Relaxed structures from a DFT study of these cases:
- tricarbonyl(trimethylenemethane)ruthenium adsorbed on a full inhibitor layer of (dimethylamino)trimethylsilane (bound by SiMe3(NMe2) → SiC3H9* + C2H6N*; 1.1 per nm²) on Mo(110), with half a layer of O in threefold hollows (2×1)
- tricarbonyl(trimethylenemethane)ruthenium adsorbed on a full inhibitor layer of (dimethylamino)trimethylsilane (bound by SiMe3(NMe2) → SiC3H9* + C2H6N*; 1.1 per nm²), less one molecule per cell, on Mo(110), with half a layer of O in threefold hollows (2×1)
- the reaction Ru(tmm)(CO)3 → RuC6H6O2* + CO* (Ru(tmm)(CO)3 = tricarbonyl(trimethylenemethane)ruthenium) at a full inhibitor layer of (dimethylamino)trimethylsilane (bound by SiMe3(NMe2) → SiC3H9* + C2H6N*; 1.1 per nm²), less one molecule per cell, on Mo(110), with half a layer of O in threefold hollows (2×1)
- the reaction Ru(tmm)(CO)3 → Ru(tmm)(CO)2* + CO* (Ru(tmm)(CO)3 = tricarbonyl(trimethylenemethane)ruthenium) at a full inhibitor layer of (dimethylamino)trimethylsilane (bound by SiMe3(NMe2) → SiC3H9* + C2H6N*; 1.1 per nm²), less one molecule per cell, on Mo(110), with half a layer of O in threefold hollows (2×1)

They can include metastable forms and reference structures, such as a clean host or a free molecule. Learned potentials proposed many of the starting structures, and made any amorphous part.

A slab (C17H36Mo104N2O16RuSi2), relaxed in r2SCAN+rVV10 with the first 52 atoms held:
178
Lattice="13.7045 0 0 -5.4097 13.2607 0 0 0 27.5" pbc="T T F"
Mo 2.164 0.51 6
Mo 9.016 0.51 6
Mo -0.361 1.53 6
Mo 6.492 1.53 6
Mo 3.967 2.55 6
Mo 10.819 2.55 6
Mo 1.443 3.57 6
Mo 8.295 3.57 6
Mo -1.082 4.59 6
Mo 5.77 4.59 6
Mo 3.246 5.61 6
Mo 10.098 5.61 6
Mo 0.721 6.63 6
Mo 7.573 6.63 6
Mo -1.803 7.65 6
Mo 5.049 7.65 6
Mo 2.525 8.671 6
Mo 9.377 8.671 6
Mo 0 9.691 6
Mo 6.852 9.691 6
Mo -2.525 10.711 6
Mo 4.328 10.711 6
Mo 1.803 11.731 6
Mo 8.655 11.731 6
Mo -0.721 12.751 6
Mo 6.131 12.751 6
Mo 0 0 8.223
Mo 6.852 0 8.223
Mo 4.328 1.02 8.223
Mo 11.18 1.02 8.223
Mo 1.803 2.04 8.223
Mo 8.655 2.04 8.223
Mo -0.721 3.06 8.223
Mo 6.131 3.06 8.223
Mo 3.606 4.08 8.223
Mo 10.459 4.08 8.223
Mo 1.082 5.1 8.223
Mo 7.934 5.1 8.223
Mo -1.443 6.12 8.223
Mo 5.41 6.12 8.223
Mo 2.885 7.14 8.223
Mo 9.737 7.14 8.223
Mo 0.361 8.161 8.223
Mo 7.213 8.161 8.223
Mo -2.164 9.181 8.223
Mo 4.688 9.181 8.223
Mo 2.164 10.201 8.223
Mo 9.016 10.201 8.223
Mo -0.361 11.221 8.223
Mo 6.492 11.221 8.223
Mo -2.885 12.241 8.223
Mo 3.967 12.241 8.223
Mo 2.191 0.516 10.431
Mo -0.334 1.548 10.417
Mo 5.796 4.588 10.408
Mo 3.269 5.602 10.43
Mo 0.747 6.635 10.432
Mo -1.776 7.657 10.418
Mo 6.884 9.692 10.448
Mo 4.356 10.704 10.412
Mo 1.822 11.727 10.432
Mo -0.701 12.745 10.43
Mo 9.02 0.494 10.49
Mo 6.519 1.525 10.489
Mo 3.974 2.542 10.481
Mo 10.814 2.56 10.457
Mo 1.459 3.565 10.485
Mo 8.332 3.563 10.45
Mo -1.082 4.597 10.48
Mo 10.111 5.626 10.46
Mo 7.575 6.621 10.482
Mo 5.077 7.645 10.478
Mo 2.53 8.665 10.485
Mo 9.374 8.69 10.452
Mo 0.014 9.681 10.48
Mo -2.528 10.714 10.488
Mo 8.669 11.753 10.47
Mo 6.14 12.752 10.469
Mo 0.159 0.027 12.61
Mo 11.318 1.034 12.594
Mo 6.235 3.077 12.614
Mo 3.79 4.092 12.595
Mo 1.216 5.148 12.64
Mo -1.294 6.128 12.629
Mo 9.893 7.134 12.572
Mo 4.799 9.198 12.609
Mo 2.327 10.225 12.604
Mo -0.238 11.255 12.622
Mo 6.81 0.009 12.706
Mo 4.3 1.037 12.674
Mo 1.778 2.043 12.706
Mo -0.742 3.081 12.663
Mo 7.887 5.135 12.655
Mo 5.357 6.115 12.684
Mo 2.837 7.171 12.679
Mo 0.328 8.172 12.691
Mo -2.193 9.195 12.672
Mo 6.458 11.25 12.656
Mo -2.754 12.25 12.653
Mo 3.899 12.239 12.687
Mo 8.762 2.075 12.77
Mo 10.402 4.055 12.785
Mo 7.315 8.194 12.764
Mo 8.953 10.177 12.791
O 5.927 1.463 13.831
O 0.889 3.518 13.8
O -1.601 4.535 13.83
O 9.502 5.604 13.813
O 4.482 7.587 13.808
O -0.559 9.639 13.806
O -3.051 10.643 13.845
O 8.069 11.758 13.827
O 5.549 12.665 13.795
O 8.424 0.367 13.887
O 6.96 6.486 13.871
O 3.349 2.492 14.084
O 1.889 8.597 14.08
N 9.688 2.905 14.52
N 8.21 9.029 14.523
H 11.552 1.869 14.665
H 10.08 8.027 14.768
H 6.389 10.058 14.943
H 7.932 3.999 15.043
C 10.687 2.172 15.285
C 9.196 8.335 15.349
C 8.753 3.453 15.511
C 7.224 9.577 15.461
H 10.258 1.268 15.733
H 5.186 4.329 15.745
O 0.011 0.863 15.765
Si 3.491 2.515 15.778
H 0.407 6.522 15.846
H 8.764 7.435 15.801
Si 1.722 8.632 15.775
H 2.188 11.066 15.842
H 4.352 0.206 15.945
H 5.95 2.744 15.947
H -0.662 7.933 15.863
H 2.585 0.212 15.997
H 0.449 10.743 15.953
H 8.324 2.634 16.101
H 11.12 2.811 16.064
H 6.805 8.77 16.076
H 9.573 9.005 16.131
H 7.688 10.329 16.107
C 5.091 3.351 16.229
H 9.275 4.143 16.185
H 2.136 4.534 16.164
H 3.491 6.95 16.22
C 0.286 7.537 16.235
C 3.481 0.738 16.336
H 1.115 3.108 16.299
H 4.148 8.582 16.285
C 1.435 10.401 16.274
C 2.103 3.503 16.525
C 3.281 7.972 16.541
C 13.151 0.399 16.646
O 4.784 11.257 16.766
H 5.125 3.518 17.311
H 0.216 7.463 17.325
C 5.578 11.895 17.287
H 3.517 0.681 17.428
H 1.499 10.499 17.362
H 2.238 3.526 17.612
H 3.168 7.974 17.63
H -4.352 11.455 18.042
Ru 6.91 12.93 18.199
H 7.998 10.304 18.516
C 11.185 1.158 18.581
C 8.414 11.303 18.563
O 10.522 2.051 18.85
H 1.213 0.412 19.11
C 0.271 0.212 19.606
C 8.109 12.12 19.695
H 6.339 10.974 20.203
C 6.787 11.959 20.218
H -0.023 0.915 20.376
H 6.453 12.624 21.005

A slab (C17H36Mo104N2O16RuSi2), relaxed in r2SCAN+rVV10 with the first 52 atoms held:
178
Lattice="13.7045 0 0 -5.4097 13.2607 0 0 0 27.5" pbc="T T F"
Mo 2.164 0.51 6
Mo 9.016 0.51 6
Mo -0.361 1.53 6
Mo 6.492 1.53 6
Mo 3.967 2.55 6
Mo 10.819 2.55 6
Mo 1.443 3.57 6
Mo 8.295 3.57 6
Mo -1.082 4.59 6
Mo 5.77 4.59 6
Mo 3.246 5.61 6
Mo 10.098 5.61 6
Mo 0.721 6.63 6
Mo 7.573 6.63 6
Mo -1.803 7.65 6
Mo 5.049 7.65 6
Mo 2.525 8.671 6
Mo 9.377 8.671 6
Mo 0 9.691 6
Mo 6.852 9.691 6
Mo -2.525 10.711 6
Mo 4.328 10.711 6
Mo 1.803 11.731 6
Mo 8.655 11.731 6
Mo -0.721 12.751 6
Mo 6.131 12.751 6
Mo 0 0 8.223
Mo 6.852 0 8.223
Mo 4.328 1.02 8.223
Mo 11.18 1.02 8.223
Mo 1.803 2.04 8.223
Mo 8.655 2.04 8.223
Mo -0.721 3.06 8.223
Mo 6.131 3.06 8.223
Mo 3.606 4.08 8.223
Mo 10.459 4.08 8.223
Mo 1.082 5.1 8.223
Mo 7.934 5.1 8.223
Mo -1.443 6.12 8.223
Mo 5.41 6.12 8.223
Mo 2.885 7.14 8.223
Mo 9.737 7.14 8.223
Mo 0.361 8.161 8.223
Mo 7.213 8.161 8.223
Mo -2.164 9.181 8.223
Mo 4.688 9.181 8.223
Mo 2.164 10.201 8.223
Mo 9.016 10.201 8.223
Mo -0.361 11.221 8.223
Mo 6.492 11.221 8.223
Mo -2.885 12.241 8.223
Mo 3.967 12.241 8.223
Mo 2.19 0.516 10.432
Mo -0.332 1.547 10.42
Mo 8.332 3.564 10.447
Mo 5.796 4.588 10.406
Mo 3.267 5.604 10.428
Mo 0.746 6.635 10.432
Mo -1.776 7.657 10.419
Mo 6.884 9.693 10.448
Mo 4.356 10.704 10.412
Mo 1.822 11.727 10.431
Mo -0.702 12.745 10.431
Mo 9.02 0.494 10.487
Mo 6.518 1.525 10.487
Mo 3.973 2.542 10.481
Mo 10.816 2.559 10.458
Mo 1.458 3.565 10.487
Mo -1.082 4.596 10.481
Mo 10.112 5.626 10.46
Mo 7.576 6.622 10.48
Mo 5.076 7.646 10.477
Mo 2.53 8.665 10.486
Mo 9.375 8.692 10.453
Mo 0.013 9.681 10.481
Mo -2.529 10.714 10.49
Mo 8.668 11.751 10.472
Mo 6.14 12.753 10.469
Mo 0.163 0.021 12.61
Mo 11.319 1.036 12.598
Mo 6.238 3.078 12.609
Mo 3.787 4.097 12.591
Mo 1.217 5.146 12.643
Mo -1.294 6.126 12.631
Mo 9.895 7.135 12.572
Mo 4.8 9.199 12.609
Mo 2.326 10.227 12.603
Mo -0.238 11.256 12.622
Mo 6.81 0.009 12.703
Mo 4.3 1.037 12.673
Mo 1.776 2.041 12.716
Mo -0.742 3.08 12.67
Mo 7.887 5.136 12.65
Mo 5.356 6.116 12.68
Mo 2.837 7.17 12.68
Mo 0.327 8.172 12.693
Mo -2.194 9.197 12.674
Mo 6.458 11.249 12.658
Mo 3.899 12.241 12.684
Mo -2.756 12.251 12.658
Mo 8.756 2.079 12.765
Mo 10.401 4.054 12.785
Mo 7.32 8.189 12.754
Mo 8.947 10.179 12.805
O 5.928 1.464 13.826
O 0.89 3.52 13.809
O -1.603 4.532 13.834
O 9.501 5.604 13.808
O 4.483 7.586 13.806
O -0.559 9.639 13.806
O 8.057 11.757 13.846
O 5.548 12.669 13.789
O 8.423 0.369 13.883
O 6.959 6.485 13.866
O -3.052 10.644 13.85
O 3.365 2.505 14.074
O 1.892 8.602 14.077
N 9.659 2.917 14.516
N 8.209 8.995 14.525
H 11.516 1.876 14.687
H 10.091 8.016 14.763
H 7.91 4.029 15.026
H 6.435 10.089 14.977
C 10.64 2.174 15.293
C 9.195 8.292 15.342
C 7.141 9.401 15.448
H 13.176 0.361 15.504
C 8.727 3.482 15.5
H 10.204 1.267 15.727
H 5.209 4.42 15.682
Si 3.567 2.55 15.765
H 8.774 7.373 15.764
H 6.581 8.518 15.783
Si 1.731 8.655 15.775
H 2.177 11.093 15.823
H 2.807 0.192 15.928
H 6.017 2.855 15.888
H 0.444 6.529 15.857
H -0.643 7.926 15.878
H 0.439 10.76 15.942
H 4.571 0.315 15.969
H 8.292 2.672 16.097
H 11.053 2.805 16.089
H 9.551 8.944 16.149
C 5.147 3.443 16.174
H 9.253 4.174 16.167
H 2.211 4.557 16.168
H 3.546 7.018 16.224
C 0.312 7.543 16.245
C 3.643 0.777 16.318
H 1.192 3.127 16.286
H 4.152 8.671 16.292
H 7.556 9.902 16.329
C 1.428 10.425 16.259
H 8.771 11.615 16.349
C 13.321 0.837 16.467
H -0.55 1.906 16.514
C 2.176 3.523 16.523
C 3.304 8.033 16.544
O 4.846 11.388 16.531
C 5.651 11.967 17.103
H 5.19 3.618 17.253
H 0.25 7.471 17.336
H 1.496 10.528 17.347
C -4.841 12.071 17.327
C 0.519 0.235 17.396
H 3.615 0.706 17.409
H 2.306 3.535 17.609
H 3.19 8.034 17.632
H -4.264 11.532 18.069
Ru 6.94 12.95 18.124
C 0.51 0.797 18.709
C 11.121 1.05 18.651
H 0.359 1.864 18.818
O 10.405 1.896 18.941
H 1.082 0.312 19.49
C 6.806 11.874 19.7
O 6.765 11.233 20.647

A slab (C17H36Mo104N2O16RuSi2), relaxed in r2SCAN+rVV10 with the first 52 atoms held:
178
Lattice="13.7045 0 0 -5.4097 13.2607 0 0 0 27.5" pbc="T T F"
Mo 2.164 0.51 6
Mo 9.016 0.51 6
Mo -0.361 1.53 6
Mo 6.492 1.53 6
Mo 3.967 2.55 6
Mo 10.819 2.55 6
Mo 1.443 3.57 6
Mo 8.295 3.57 6
Mo -1.082 4.59 6
Mo 5.77 4.59 6
Mo 3.246 5.61 6
Mo 10.098 5.61 6
Mo 0.721 6.63 6
Mo 7.573 6.63 6
Mo -1.803 7.65 6
Mo 5.049 7.65 6
Mo 2.525 8.671 6
Mo 9.377 8.671 6
Mo 0 9.691 6
Mo 6.852 9.691 6
Mo -2.525 10.711 6
Mo 4.328 10.711 6
Mo 1.803 11.731 6
Mo 8.655 11.731 6
Mo -0.721 12.751 6
Mo 6.131 12.751 6
Mo 0 0 8.223
Mo 6.852 0 8.223
Mo 4.328 1.02 8.223
Mo 11.18 1.02 8.223
Mo 1.803 2.04 8.223
Mo 8.655 2.04 8.223
Mo -0.721 3.06 8.223
Mo 6.131 3.06 8.223
Mo 3.606 4.08 8.223
Mo 10.459 4.08 8.223
Mo 1.082 5.1 8.223
Mo 7.934 5.1 8.223
Mo -1.443 6.12 8.223
Mo 5.41 6.12 8.223
Mo 2.885 7.14 8.223
Mo 9.737 7.14 8.223
Mo 0.361 8.161 8.223
Mo 7.213 8.161 8.223
Mo -2.164 9.181 8.223
Mo 4.688 9.181 8.223
Mo 2.164 10.201 8.223
Mo 9.016 10.201 8.223
Mo -0.361 11.221 8.223
Mo 6.492 11.221 8.223
Mo -2.885 12.241 8.223
Mo 3.967 12.241 8.223
Mo 2.191 0.502 10.419
Mo -0.334 1.546 10.406
Mo 10.803 2.561 10.437
Mo 8.328 3.586 10.419
Mo 5.793 4.593 10.409
Mo 3.264 5.592 10.437
Mo 10.114 5.638 10.441
Mo 0.728 6.615 10.435
Mo -1.763 7.668 10.431
Mo 2.541 8.614 10.405
Mo 9.373 8.7 10.448
Mo -0.679 12.75 10.445
Mo 9.014 0.505 10.509
Mo 6.521 1.548 10.45
Mo 3.971 2.547 10.482
Mo 1.461 3.556 10.493
Mo -1.081 4.596 10.49
Mo 7.575 6.636 10.478
Mo 5.087 7.649 10.472
Mo 0.038 9.697 10.471
Mo 6.864 9.695 10.459
Mo -2.511 10.716 10.485
Mo 4.331 10.714 10.468
Mo 1.838 11.73 10.492
Mo 8.665 11.753 10.463
Mo 6.125 12.75 10.45
Mo 11.299 1.034 12.546
Mo 0.145 0.026 12.588
Mo 4.283 1.078 12.64
Mo -0.732 3.078 12.645
Mo 6.268 3.084 12.574
Mo 3.735 4.084 12.621
Mo 7.902 5.143 12.64
Mo 2.905 7.108 12.557
Mo 9.904 7.149 12.564
Mo 2.272 9.988 12.602
Mo 6.453 11.247 12.637
Mo -2.731 12.232 12.647
Mo 6.838 0.163 12.727
Mo 1.748 2.041 12.703
Mo 8.746 2.103 12.747
Mo 10.407 4.077 12.742
Mo 1.244 5.158 12.682
Mo -1.382 6.137 12.661
Mo 5.396 6.062 12.67
Mo 0.399 8.134 12.691
Mo -2.149 9.212 12.663
Mo 4.733 9.193 12.692
Mo -0.267 11.273 12.691
Mo 7.313 8.212 12.762
Mo 8.962 10.188 12.779
Mo 3.775 12.154 12.992
O 5.564 12.712 13.715
O 5.836 1.554 13.844
O 0.864 3.478 13.835
O -1.645 4.476 13.806
O 9.506 5.612 13.802
O 4.466 7.476 13.774
O -0.541 9.568 13.839
O 8.064 11.77 13.803
O 6.979 6.506 13.856
O -3.051 10.643 13.85
O 8.393 0.599 13.975
C 2.034 11.406 14.03
O 3.326 2.444 14.076
O 0.037 6.492 14.163
O 0.867 12.07 14.257
N 9.713 2.934 14.475
N 8.251 9.037 14.501
H 11.56 1.857 14.659
H 10.122 8.03 14.688
H 7.957 4.039 14.999
H 6.452 10.063 14.974
C 10.673 2.155 15.25
C 9.255 8.342 15.296
C 8.753 3.452 15.46
C 7.31 9.606 15.473
H 10.204 1.25 15.644
H -0.776 13.237 15.576
Si 3.514 2.212 15.76
H 8.835 7.446 15.767
Ru 3.186 10.887 15.814
H -2.523 13.081 15.826
H 5.876 2.917 15.95
Si -0.055 6.442 15.863
H 2.058 7.633 15.94
H -1.046 8.75 15.944
H 8.29 2.61 15.989
H -0.403 3.972 16.027
H 4.797 4.32 15.983
H 2.367 5.908 15.965
C 3.974 9.162 15.952
C 4.833 11.783 16.024
C 3.776 0.4 16.096
H 11.08 2.749 16.076
H 6.93 8.814 16.126
H 9.668 9.013 16.058
H 7.798 10.381 16.072
H 0.313 10.722 16.056
H 1.39 13.102 16.148
H 9.264 4.096 16.185
H 1.089 2.158 16.26
C 4.922 3.286 16.324
H -1.873 4.887 16.364
C 1.712 6.688 16.362
H -2.207 7.483 16.374
O 4.486 8.238 16.41
O 5.765 12.308 16.447
H 1.74 3.78 16.495
C -0.792 4.864 16.51
C -1.168 7.805 16.469
C 1.953 2.72 16.62
C 1.133 10.412 16.689
C 2.135 12.65 16.785
H 1.072 9.417 17.111
H 3.937 0.262 17.171
H 8.242 0.063 17.27
H 4.961 3.304 17.417
H 1.852 6.73 17.445
C 1.908 11.38 17.389
H -0.985 7.973 17.535
H -0.589 4.801 17.584
H 2.065 2.52 17.69
C 3.077 10.828 18.011
H 3.034 9.819 18.404
H 3.778 11.496 18.498

A slab (C17H36Mo104N2O16RuSi2), relaxed in r2SCAN+rVV10 with the first 52 atoms held:
178
Lattice="13.7045 0 0 -5.4097 13.2607 0 0 0 27.5" pbc="T T F"
Mo 2.164 0.51 6
Mo 9.016 0.51 6
Mo -0.361 1.53 6
Mo 6.492 1.53 6
Mo 3.967 2.55 6
Mo 10.819 2.55 6
Mo 1.443 3.57 6
Mo 8.295 3.57 6
Mo -1.082 4.59 6
Mo 5.77 4.59 6
Mo 3.246 5.61 6
Mo 10.098 5.61 6
Mo 0.721 6.63 6
Mo 7.573 6.63 6
Mo -1.803 7.65 6
Mo 5.049 7.65 6
Mo 2.525 8.671 6
Mo 9.377 8.671 6
Mo 0 9.691 6
Mo 6.852 9.691 6
Mo -2.525 10.711 6
Mo 4.328 10.711 6
Mo 1.803 11.731 6
Mo 8.655 11.731 6
Mo -0.721 12.751 6
Mo 6.131 12.751 6
Mo 0 0 8.223
Mo 6.852 0 8.223
Mo 4.328 1.02 8.223
Mo 11.18 1.02 8.223
Mo 1.803 2.04 8.223
Mo 8.655 2.04 8.223
Mo -0.721 3.06 8.223
Mo 6.131 3.06 8.223
Mo 3.606 4.08 8.223
Mo 10.459 4.08 8.223
Mo 1.082 5.1 8.223
Mo 7.934 5.1 8.223
Mo -1.443 6.12 8.223
Mo 5.41 6.12 8.223
Mo 2.885 7.14 8.223
Mo 9.737 7.14 8.223
Mo 0.361 8.161 8.223
Mo 7.213 8.161 8.223
Mo -2.164 9.181 8.223
Mo 4.688 9.181 8.223
Mo 2.164 10.201 8.223
Mo 9.016 10.201 8.223
Mo -0.361 11.221 8.223
Mo 6.492 11.221 8.223
Mo -2.885 12.241 8.223
Mo 3.967 12.241 8.223
Mo 2.19 0.516 10.431
Mo -0.334 1.548 10.417
Mo 5.796 4.588 10.408
Mo 3.269 5.602 10.431
Mo 0.747 6.635 10.431
Mo -1.777 7.657 10.418
Mo 6.884 9.692 10.448
Mo 4.356 10.704 10.411
Mo 1.822 11.727 10.432
Mo -0.701 12.746 10.43
Mo 9.021 0.495 10.491
Mo 6.519 1.525 10.488
Mo 3.974 2.542 10.482
Mo 10.815 2.56 10.458
Mo 1.459 3.565 10.485
Mo 8.331 3.564 10.45
Mo -1.082 4.596 10.48
Mo 10.111 5.626 10.46
Mo 7.575 6.621 10.483
Mo 5.077 7.645 10.479
Mo 2.53 8.665 10.485
Mo 9.374 8.69 10.451
Mo 0.014 9.681 10.479
Mo -2.528 10.715 10.488
Mo 8.669 11.753 10.47
Mo 6.14 12.752 10.469
Mo 0.159 0.027 12.612
Mo 11.319 1.034 12.596
Mo 6.236 3.078 12.614
Mo 3.79 4.091 12.596
Mo 1.217 5.148 12.639
Mo -1.295 6.128 12.628
Mo 9.893 7.134 12.572
Mo 4.799 9.196 12.608
Mo 2.326 10.225 12.604
Mo -0.238 11.256 12.621
Mo 6.81 0.01 12.705
Mo 4.3 1.037 12.673
Mo 1.776 2.042 12.708
Mo -0.741 3.081 12.665
Mo 7.887 5.135 12.656
Mo 5.356 6.115 12.685
Mo 2.837 7.171 12.679
Mo 0.327 8.173 12.688
Mo -2.193 9.195 12.67
Mo 6.459 11.25 12.655
Mo 3.899 12.239 12.686
Mo -2.755 12.251 12.654
Mo 8.761 2.076 12.769
Mo 10.404 4.056 12.784
Mo 7.316 8.193 12.763
Mo 8.953 10.178 12.791
O 5.927 1.463 13.831
O 0.891 3.521 13.801
O -1.6 4.535 13.83
O 9.502 5.604 13.813
O 4.481 7.586 13.81
O -0.56 9.639 13.804
O -3.051 10.642 13.844
O 8.068 11.759 13.828
O 5.549 12.664 13.795
O 8.424 0.368 13.887
O 6.959 6.486 13.872
O 3.349 2.489 14.083
O 1.884 8.597 14.081
N 9.693 2.903 14.517
N 8.213 9.028 14.522
H 11.562 1.869 14.659
H 10.085 8.03 14.769
H 6.393 10.058 14.939
H 7.939 3.996 15.047
C 10.692 2.165 15.277
C 9.2 8.336 15.348
C 8.76 3.449 15.512
C 7.227 9.576 15.458
H 10.265 1.257 15.717
Si 3.488 2.496 15.778
H 5.158 4.332 15.757
H 0.423 6.49 15.835
H 8.769 7.435 15.8
H -0.67 7.882 15.835
Si 1.698 8.628 15.773
H 2.06 11.082 15.802
H 4.373 0.193 15.932
O -0.017 0.77 15.927
H 2.603 0.185 15.968
H 5.944 2.755 15.951
H 0.347 10.68 16
H 8.332 2.628 16.101
H 11.124 2.798 16.063
H 6.806 8.769 16.072
H 9.574 9.006 16.132
H 7.69 10.327 16.106
C 5.077 3.35 16.236
H 9.284 4.136 16.187
H 2.113 4.496 16.204
H 3.476 6.965 16.249
C 0.28 7.504 16.22
C 3.493 0.714 16.319
H 1.102 3.056 16.275
H 4.128 8.6 16.267
C 1.361 10.387 16.276
C 2.083 3.454 16.531
C 3.266 7.995 16.548
O 4.619 11.257 16.508
C 13.042 0.305 16.75
C 5.374 11.857 17.122
H 5.108 3.511 17.318
H 0.198 7.432 17.309
H 3.517 0.648 17.411
H 1.474 10.499 17.359
H 2.198 3.441 17.62
H 3.163 8.024 17.637
Ru 6.633 12.821 18.199
H 9.019 11.25 18.264
C 10.922 1.074 18.524
H 7.578 10.145 18.55
C 8.024 11.125 18.673
O 10.26 1.976 18.766
H 0.848 0.168 19.413
C 7.629 11.923 19.791
C 8.144 13.256 19.795
H 5.772 10.835 20.063
C 6.252 11.801 20.159
H 13.205 0.689 20.549
H 5.856 12.456 20.924

A slab (C12H21Mo104NO16RuSi), relaxed in r2SCAN+rVV10 with the first 52 atoms held:
156
Lattice="13.7045 0 0 -5.4097 13.2607 0 0 0 27.5" pbc="T T F"
Mo 2.164 0.51 6
Mo 9.016 0.51 6
Mo -0.361 1.53 6
Mo 6.492 1.53 6
Mo 3.967 2.55 6
Mo 10.819 2.55 6
Mo 1.443 3.57 6
Mo 8.295 3.57 6
Mo -1.082 4.59 6
Mo 5.77 4.59 6
Mo 3.246 5.61 6
Mo 10.098 5.61 6
Mo 0.721 6.63 6
Mo 7.573 6.63 6
Mo -1.803 7.65 6
Mo 5.049 7.65 6
Mo 2.525 8.671 6
Mo 9.377 8.671 6
Mo 0 9.691 6
Mo 6.852 9.691 6
Mo -2.525 10.711 6
Mo 4.328 10.711 6
Mo 1.803 11.731 6
Mo 8.655 11.731 6
Mo -0.721 12.751 6
Mo 6.131 12.751 6
Mo 0 0 8.223
Mo 6.852 0 8.223
Mo 4.328 1.02 8.223
Mo 11.18 1.02 8.223
Mo 1.803 2.04 8.223
Mo 8.655 2.04 8.223
Mo -0.721 3.06 8.223
Mo 6.131 3.06 8.223
Mo 3.606 4.08 8.223
Mo 10.459 4.08 8.223
Mo 1.082 5.1 8.223
Mo 7.934 5.1 8.223
Mo -1.443 6.12 8.223
Mo 5.41 6.12 8.223
Mo 2.885 7.14 8.223
Mo 9.737 7.14 8.223
Mo 0.361 8.161 8.223
Mo 7.213 8.161 8.223
Mo -2.164 9.181 8.223
Mo 4.688 9.181 8.223
Mo 2.164 10.201 8.223
Mo 9.016 10.201 8.223
Mo -0.361 11.221 8.223
Mo 6.492 11.221 8.223
Mo -2.885 12.241 8.223
Mo 3.967 12.241 8.223
Mo 2.186 0.513 10.431
Mo -0.339 1.544 10.427
Mo 10.842 2.555 10.429
Mo 8.322 3.565 10.428
Mo 5.793 4.591 10.425
Mo 3.271 5.607 10.426
Mo 0.751 6.635 10.434
Mo -1.775 7.656 10.419
Mo 4.352 10.713 10.415
Mo 1.825 11.732 10.432
Mo -0.705 12.754 10.433
Mo 9.028 0.509 10.479
Mo 6.5 1.528 10.482
Mo 3.977 2.545 10.48
Mo 1.453 3.57 10.486
Mo -1.068 4.593 10.482
Mo 10.112 5.609 10.476
Mo 7.581 6.618 10.493
Mo 5.079 7.648 10.485
Mo 2.534 8.669 10.491
Mo 9.374 8.679 10.463
Mo 0.017 9.685 10.482
Mo 6.886 9.693 10.452
Mo -2.528 10.713 10.488
Mo 8.671 11.748 10.472
Mo 6.139 12.755 10.478
Mo 0.143 0.022 12.608
Mo 11.301 1.051 12.635
Mo 8.789 2.059 12.627
Mo 6.258 3.088 12.624
Mo 3.742 4.115 12.624
Mo -1.291 6.149 12.628
Mo 9.893 7.143 12.6
Mo 4.806 9.202 12.617
Mo 2.336 10.227 12.613
Mo -0.228 11.255 12.611
Mo 6.802 0.009 12.696
Mo 4.289 1.029 12.686
Mo 1.765 2.054 12.694
Mo -0.756 3.068 12.696
Mo 10.427 4.074 12.689
Mo 1.225 5.135 12.651
Mo 7.888 5.104 12.688
Mo 5.383 6.129 12.695
Mo 2.858 7.151 12.689
Mo 0.334 8.166 12.7
Mo -2.183 9.189 12.668
Mo 6.457 11.257 12.663
Mo 3.91 12.237 12.689
Mo -2.767 12.257 12.654
Mo 7.316 8.2 12.772
Mo 8.955 10.173 12.796
O 8.458 0.449 13.812
O 5.945 1.481 13.813
O 3.425 2.507 13.804
O 0.897 3.52 13.824
O -1.622 4.551 13.81
O 9.545 5.515 13.799
O 4.501 7.59 13.819
O -0.55 9.646 13.806
O -3.046 10.616 13.835
O 8.062 11.749 13.829
O 5.558 12.702 13.805
O 6.998 6.488 13.879
O 1.907 8.598 14.07
N 8.222 9.02 14.531
H 10.087 7.986 14.721
H 6.464 10.132 15.02
C 9.201 8.272 15.317
H -1.589 11.947 15.37
H 4.427 0.436 15.498
C 7.239 9.53 15.5
H 8.763 7.359 15.732
C -1.765 12.969 15.687
Si 1.748 8.667 15.777
C 2.297 0.148 15.912
H 0.388 6.593 15.905
H -0.651 8.03 15.866
H 0.584 10.855 15.871
H 2.341 11.079 15.859
H 6.751 8.688 16.004
H -3.894 11.396 15.984
H 9.6 8.893 16.129
H 3.492 6.96 16.242
H 7.732 10.159 16.25
C 1.528 10.454 16.243
H 2.894 2.191 16.317
C 0.285 7.624 16.256
H 4.173 8.583 16.286
C -4.012 12.397 16.376
C 3.296 7.989 16.546
C 2.171 1.42 16.55
H -5.018 12.69 16.651
H 1.184 1.758 16.84
H 0.206 7.593 17.346
H 1.529 10.55 17.333
H 3.181 8.008 17.634
Ru -2.437 13.013 17.839
C -1.842 11.252 18.28
O -1.487 10.18 18.476
C 4.473 0.711 18.555
O 5.367 1.304 18.95
C 1.814 0.001 19.333
O 1.092 0.165 20.206
